When a Zn atom (bonded to 5 O at 2.03 to 2.19 Å) in amorphous phase of In-Ga-Zn-O with 1:3:2 cation stoichiometry (defect-free, quenched sample 8) is calculated with DFT-r2SCAN (remark: such values missed their lab check; a learned potential made the glass), the C_Q(⁶⁷Zn) is 28.1 MHz and the asymmetry parameter η of the electric field gradient tensor is 0.30.

We ran DFT-r2SCAN on a Zn atom (bonded to 4 O; 3.24 Å from the defect) at an O vacancy with one H 3.2 Å away (charge -1; as H on metal; the missing O was bonded to 3 In and 1 Ga; the metals nearest to the vacant site are Zn at 1.4 Å, In at 1.8 Å, In at 2.3 Å, Ga at 3.0 Å and Ga at 3.5 Å) in InGaZnO4 in a low-density amorphous state at 5.53 g/cm³ (remark: such values missed their lab check; a learned potential made the glass; metals trap two of the electrons, and in HSE06 such forms are almost never as stable as charge +1; includes a lasting rearrangement of the glass) and found that its C_Q(⁶⁷Zn) is -22.0 MHz and its asymmetry parameter η of the electric field gradient tensor is 0.27.

We ran LAK on r²SCAN geometries on a Zn atom (bonded to 4 O; to 5 O without the defect; 2.37 Å from the defect) at an O vacancy (charge +2; the missing O was bonded to 1 Ga and 3 Zn; nearest metals Zn at 2.3 Å, Zn at 2.4 Å, Zn at 2.5 Å, Ga at 3.1 Å and Zn at 3.4 Å) in amorphous Ga-Zn oxide (Ga:Zn = 1:5) (remark: such values missed their lab check; a learned potential made the glass; includes a lasting rearrangement of the glass) and found that its C_Q(⁶⁷Zn) is 20.2 MHz.

We ran HSE06 on r²SCAN geometries on a Zn atom (bonded to 4 O at 1.94 to 1.97 Å) in amorphous InZnO_x (In/Zn = 1/2) (defect-free, quenched sample 3) (remark: such values missed their lab check; a learned potential made the glass) and found that its C_Q(⁶⁷Zn) is 9.2 MHz.

When a Zn atom (bonded to 4 O; 2.47 Å from the defect) at interstitial H (charge +1; as a hydroxyl; nearest metals Ga at 2.4 Å, Ga at 2.5 Å, Zn at 2.5 Å, Ga at 2.6 Å and Ga at 3.4 Å) in amorphous GaZnO_x (Ga/Zn = 2/1) is calculated with LAK on r²SCAN geometries (remark: such values missed their lab check; a learned potential made the glass; includes a lasting rearrangement of the glass), the C_Q(⁶⁷Zn) is -17.2 MHz.

We ran LAK on r²SCAN geometries on a Zn atom (neighbours O at 1.90, 2.17 and 2.17 Å; H at 1.57 Å; nearest metal Zn at 2.82 Å; 1.57 Å from the defect) at interstitial H (charge -1; as H on metal; nearest metals Zn at 1.6 Å, Zn at 1.8 Å, Ga at 2.5 Å, Zn at 3.1 Å and In at 3.2 Å) in amorphous phase of In-Ga-Zn-O with 1:3:6 cation stoichiometry (remark: such values missed their lab check; a learned potential made the glass; usually not the lowest form at this charge; the sign means little, as η is near 1) and found that its C_Q(⁶⁷Zn) is -43.3 MHz and its asymmetry parameter η of the electric field gradient tensor is 0.91.

We ran LAK on r²SCAN geometries on a Zn atom (bonded to 5 O; 3.26 Å from the defect) at an O vacancy (charge 0; the missing O was bonded to 2 In and 1 Zn; nearest metals Zn at 1.3 Å, In at 2.1 Å, In at 2.2 Å, Ga at 2.9 Å and Ga at 3.0 Å) in amorphous In-Ga-Zn oxide (In:Ga:Zn = 2:1:3) (remark: such values missed their lab check; a learned potential made the glass) and found that its C_Q(⁶⁷Zn) is 29.0 MHz.

We ran LAK on r²SCAN geometries on a Zn atom (bonded to 4 O; 3.11 Å from the defect) at an O vacancy (charge +2; the missing O was bonded to 1 Ga and 2 Zn; nearest metals Zn at 2.3 Å, Zn at 2.6 Å, Ga at 2.9 Å, Zn at 3.1 Å and Zn at 3.1 Å) in amorphous GaZnO_x (Ga/Zn = 1/2) (remark: such values missed their lab check; a learned potential made the glass; the sign means little, as η is near 1) and found that its C_Q(⁶⁷Zn) is 17.3 MHz.

We ran DFT-r2SCAN on a Zn atom (bonded to 5 O at 1.92 to 2.35 Å) in amorphous In-Ga-Zn oxide (In:Ga:Zn = 5:1:3) (defect-free, quenched sample 5) (remark: such values missed their lab check; a learned potential made the glass) and found that its C_Q(⁶⁷Zn) is -17.6 MHz and its asymmetry parameter η of the electric field gradient tensor is 0.70.

When a Zn atom (bonded to 4 O at 1.94 to 2.05 Å) in amorphous GaZnO_x (Ga/Zn = 1/1) (defect-free, quenched sample 8) is calculated with HSE06 on r²SCAN geometries (remark: such values missed their lab check; a learned potential made the glass), the C_Q(⁶⁷Zn) is 19.4 MHz.

When a Zn atom (neighbours O at 1.94, 1.96 and 2.03 Å; H at 1.70 Å; nearest metal Zn at 3.00 Å; 1.7 Å from the defect) at an O vacancy holding one H (charge -1; as H on metal; the missing O was bonded to 2 In and 2 Zn; nearest metals Zn at 1.8 Å, In at 2.3 Å, In at 2.4 Å, Zn at 2.7 Å and Zn at 3.6 Å) in amorphous InZnO_x (In/Zn = 1/5) is calculated with HSE06 on r²SCAN geometries (remark: such values missed their lab check; a learned potential made the glass; it may ionize in a larger cell; metals trap two of the electrons, and in HSE06 such forms are almost never as stable as charge +1), the C_Q(⁶⁷Zn) is 13.1 MHz and the asymmetry parameter η of the electric field gradient tensor is 0.66.

When a Zn atom (bonded to 5 O; 2.56 Å from the defect) at an O vacancy with one H 2.1 Å away (charge -1; as H on metal; the missing O was bonded to 1 Ga and 2 Zn; the metals nearest to the vacant site are Ga at 1.5 Å, Zn at 1.6 Å, Zn at 1.9 Å, Ga at 3.3 Å and Zn at 3.4 Å) in amorphous phase of In-Ga-Zn-O with 1:1:4 cation stoichiometry is calculated with HSE06 on r²SCAN geometries (remark: such values missed their lab check; a learned potential made the glass; it may ionize in a larger cell; metals trap two of the electrons, and in HSE06 such forms are almost never as stable as charge +1), the C_Q(⁶⁷Zn) is 19.7 MHz.

When a Zn atom (bonded to 4 O; 3.61 Å from the defect) (the lower in coupling of 2 such) at an O vacancy (charge 0; the missing O was bonded to 1 In and 3 Zn; nearest metals Zn at 1.9 Å, In at 2.2 Å, Zn at 2.3 Å, Zn at 2.3 Å and In at 3.3 Å) in amorphous InZnO_x (In/Zn = 2/1) is calculated with LAK on r²SCAN geometries (remark: such values missed their lab check; a learned potential made the glass; includes a lasting rearrangement of the glass; the sign means little, as η is near 1), the C_Q(⁶⁷Zn) is 10.5 MHz.

When a Zn atom (bonded to 5 O; 3.96 Å from the defect) at an O vacancy with one H 2.3 Å away (charge -1; as H on metal; the missing O was bonded to 1 In and 3 Zn; the metals nearest to the vacant site are In at 1.5 Å, Zn at 1.7 Å, Zn at 1.9 Å, Zn at 2.4 Å and Zn at 3.4 Å) in amorphous InZnO_x (In/Zn = 1/1) is calculated with DFT-r2SCAN (remark: such values missed their lab check; a learned potential made the glass; it may ionize in a larger cell; metals trap two of the electrons, and in HSE06 such forms are almost never as stable as charge +1; the sign means little, as η is near 1), the C_Q(⁶⁷Zn) is -20.0 MHz and the asymmetry parameter η of the electric field gradient tensor is 0.93.

We ran DFT-r2SCAN on a Zn atom (bonded to 4 O at 1.89 to 2.30 Å) in amorphous phase of In-Ga-Zn-O with 2:3:1 cation stoichiometry (defect-free, quenched sample 5) (remark: such values missed their lab check; a learned potential made the glass) and found that its C_Q(⁶⁷Zn) is 32.1 MHz and its asymmetry parameter η of the electric field gradient tensor is 0.61.

We ran HSE06 on r²SCAN geometries on a Zn atom (bonded to 4 O; 3.71 Å from the defect) at interstitial H (charge -1; as H on metal; nearest metals Ga at 1.6 Å, Ga at 1.6 Å, Ga at 2.5 Å, Ga at 3.1 Å and Ga at 3.3 Å) in amorphous phase of In-Ga-Zn-O with 1:4:1 cation stoichiometry (remark: such values missed their lab check; a learned potential made the glass; usually not the lowest form at this charge; includes a lasting rearrangement of the glass) and found that its C_Q(⁶⁷Zn) is -25.0 MHz.

When a Zn atom (bonded to 4 O; 3.42 Å from the defect) at an O vacancy (charge +2; the missing O was bonded to 1 Ga and 3 Zn; nearest metals Zn at 2.2 Å, Zn at 2.3 Å, Zn at 2.3 Å, Ga at 2.7 Å and Zn at 3.2 Å) in amorphous phase of In-Ga-Zn-O with 1:1:2 cation stoichiometry is calculated with DFT-r2SCAN (remark: such values missed their lab check; a learned potential made the glass), the C_Q(⁶⁷Zn) is 21.7 MHz and the asymmetry parameter η of the electric field gradient tensor is 0.72.

When a Zn atom (bonded to 5 O; 3.76 Å from the defect) at an O vacancy with one H 2.0 Å away (charge -1; as H on metal; the missing O was bonded to 3 In; the metals nearest to the vacant site are In at 1.7 Å, In at 1.7 Å, In at 2.2 Å, Ga at 3.6 Å and Ga at 3.6 Å) in amorphous phase of In-Ga-Zn-O with 3:1:2 cation stoichiometry is calculated with DFT-r2SCAN (remark: such values missed their lab check; a learned potential made the glass; metals trap two of the electrons, and in HSE06 such forms are almost never as stable as charge +1), the C_Q(⁶⁷Zn) is 12.1 MHz and the asymmetry parameter η of the electric field gradient tensor is 0.88.

When a Zn atom (bonded to 4 O; 3.95 Å from the defect) at interstitial H (charge -1; as H on metal; nearest metals In at 1.7 Å, Ga at 1.8 Å, Ga at 2.5 Å, Zn at 3.1 Å and Ga at 3.4 Å) in amorphous phase of In-Ga-Zn-O with 1:2:1 cation stoichiometry is calculated with HSE06 on r²SCAN geometries (remark: such values missed their lab check; a learned potential made the glass; usually not the lowest form at this charge; includes a lasting rearrangement of the glass), the C_Q(⁶⁷Zn) is -23.6 MHz.

We ran LAK on r²SCAN geometries on a Zn atom (bonded to 5 O; 2.32 Å from the defect) at interstitial H (charge -1; as a hydroxyl; nearest metals Zn at 2.3 Å, In at 2.4 Å, In at 2.5 Å, In at 3.0 Å and In at 3.2 Å) in amorphous phase of In-Ga-Zn-O with 3:1:1 cation stoichiometry (remark: such values missed their lab check; a learned potential made the glass; it may ionize in a larger cell; metals trap two of the electrons, and in HSE06 such forms are almost never as stable as charge +1; the sign means little, as η is near 1) and found that its C_Q(⁶⁷Zn) is 17.1 MHz.

When a Zn atom (bonded to 4 O; 3.12 Å from the defect) at an O vacancy (charge +2; the missing O was bonded to 1 In and 3 Zn; nearest metals Zn at 2.3 Å, Zn at 2.3 Å, Zn at 2.5 Å, In at 2.5 Å and Zn at 3.1 Å) in amorphous InZnO_x (In/Zn = 1/3) is calculated with HSE06 on r²SCAN geometries (remark: such values missed their lab check; a learned potential made the glass; includes a lasting rearrangement of the glass), the C_Q(⁶⁷Zn) is -15.2 MHz.